- gaseous Ta(NMe2)5, name: pentakis(dimethylamido)tantalum (PDMAT): r²SCAN-D4//ωB97X-D3(BJ) (remark: not checked against measurements; the ion is at best metastable) adiabatic electron affinity -0.26 eV, anion vertical detachment energy 0.23 eV
- gaseous HfEt, name: ethylhafnium: PBE0-D3(BJ)//ωB97X-D3(BJ) (remark: not checked against measurements; more diffuse functions might bind the anion more; the ion is at best metastable) adiabatic electron affinity 0.19 eV, anion vertical detachment energy 0.23 eV
- gaseous Si(CF3), name: (trifluoromethyl)silicon: r²SCAN-D4//ωB97X-D3(BJ) (remark: this method's mean absolute error is over its lab check's limit) adiabatic electron affinity 2.06 eV
- gaseous MnBr(CO)5, name: bromopentacarbonylmanganese: PBE0-D3(BJ)//ωB97X-D3(BJ) (remark: not checked against measurements) adiabatic electron affinity 1.68 eV, anion vertical detachment energy 2.38 eV
- gaseous S(OH)2, name: dihydroxosulfur: CCSD(T)//ωB97X-D3(BJ) (remark: not checked against measurements; the ion is at best metastable) adiabatic electron affinity 0.03 eV
- gaseous Nb(vinyl)F3, name: trifluoro(vinyl)niobium: ωB97M-V//ωB97X-D3(BJ) (remark: not checked against measurements; a ground state's spin is unsure) adiabatic electron affinity 1.21 eV
- gaseous Mo(allyl), name: (allyl)molybdenum: B2GP-PLYP-D3(BJ)//ωB97X-D3(BJ) (remark: not checked against measurements; a ground state's spin is unsure) adiabatic electron affinity 0.56 eV, anion vertical detachment energy 0.54 eV
- gaseous N2F2, name: difluorodiazene: CCSD(T)//ωB97X-D3(BJ) (remark: not checked against measurements) adiabatic electron affinity (the anion is in loosely held pieces) 2.88 eV, anion vertical detachment energy (the anion is in loosely held pieces) 3.94 eV
- gaseous NbEtF3, name: ethyltrifluoroniobium: ωB97M-V//ωB97X-D3(BJ) (remark: not checked against measurements; a ground state's spin is unsure) adiabatic electron affinity 1.04 eV
- gaseous NiH, name: nickel monohydride: B2GP-PLYP-D3(BJ)//ωB97X-D3(BJ) (remark: not checked against measurements; spin-contaminated; a ground state's spin is unsure) adiabatic electron affinity 0.38 eV
- gaseous SbH(NHMe), name: hydrido(methylamido)antimony: ωB97M-V//ωB97X-D3(BJ) (remark: not checked against measurements) adiabatic electron affinity 1.10 eV
- gaseous BOF, name: fluorooxoboron: B2GP-PLYP-D3(BJ)//ωB97X-D3(BJ) (remark: not checked against measurements; the ion is at best metastable) adiabatic electron affinity -0.12 eV, anion vertical detachment energy 1.11 eV
- gaseous [AlMe2Cl]2, name: chlorodimethylaluminium dimer: CCSD(T)//ωB97X-D3(BJ) (remark: not checked against measurements) adiabatic electron affinity (the anion is rearranged) 0.58 eV, anion vertical detachment energy (the anion is rearranged) 3.40 eV
- gaseous Mo(O2CH), name: (formato)molybdenum: B2GP-PLYP-D3(BJ)//ωB97X-D3(BJ) (remark: not checked against measurements; a ground state's spin is unsure) adiabatic electron affinity 0.96 eV, anion vertical detachment energy 1.44 eV
- gaseous NFCl, name: chlorofluoronitrogen: ωB97M-V//ωB97X-D3(BJ) (remark: not checked against measurements; a ground state's spin is unsure) adiabatic electron affinity (the anion is in loosely held pieces) 1.65 eV
- gaseous CF3CF2CFCF: ωB97M-V//ωB97X-D3(BJ) (remark: not checked against measurements) adiabatic electron affinity 3.02 eV
- gaseous COCl2, name: carbonyl chloride: PBE0-D3(BJ)//ωB97X-D3(BJ) (remark: not checked against measurements) adiabatic electron affinity 1.22 eV, anion vertical detachment energy 3.58 eV
- gaseous SnH2(NH2)2, name: diamidodihydridotin: ωB97M-V//ωB97X-D3(BJ) (remark: not checked against measurements; the ion is at best metastable) adiabatic electron affinity -0.25 eV, anion vertical detachment energy 1.10 eV
- gaseous C7H8 (SMILES CCC1=CC=C[C]1): ωB97M-V//ωB97X-D3(BJ) (remark: not checked against measurements) adiabatic electron affinity 1.66 eV
- gaseous BBr, name: boron monobromide: B2GP-PLYP-D3(BJ)//ωB97X-D3(BJ) (remark: not checked against measurements) adiabatic electron affinity 0.21 eV, anion vertical detachment energy 0.49 eV
- gaseous CH3CH2CHCH: ωB97M-V//ωB97X-D3(BJ) (remark: not checked against measurements) adiabatic electron affinity 0.78 eV
- gaseous PMe2(NCO), name: (isocyanato)dimethylphosphine: ωB97M-V//ωB97X-D3(BJ) (remark: not checked against measurements; the ion is at best metastable; a dipole-bound anion wouldn't show in this basis) adiabatic electron affinity (the anion is in loosely held pieces) -0.01 eV
- gaseous ZrCl2(O2CH), name: dichloro(formato)zirconium: ωB97M-V//ωB97X-D3(BJ) (remark: not checked against measurements; a ground state's spin is unsure; spin-contaminated) adiabatic electron affinity 1.10 eV
- gaseous CF3OCH3, name: methyl trifluoromethyl ether: B2GP-PLYP-D3(BJ)//ωB97X-D3(BJ) (remark: not checked against measurements) adiabatic electron affinity (the anion is in loosely held pieces) 0.58 eV, anion vertical detachment energy (the anion is in loosely held pieces) 5.67 eV